DFT results

formula	system	functional	remark	eigenvalue of A(²⁹Si) closest to zero [MHz]	²⁹Si hyperfine parameter A2 (principal values ordered by magnitude) [MHz]	largest-magnitude principal value of the ²⁹Si hyperfine tensor [MHz]
β-silicon nitride	Os dopant on a Si site, charge -1, spin 1/2, about Cs symmetry, nucleus: Si with 4 N at 1.66 to 1.75 Å, 3.09 Å from the atom with the most spin, mean of 2 alike	HSE	the isotropic part lacks core polarization	-31.4	-32.3	-37.3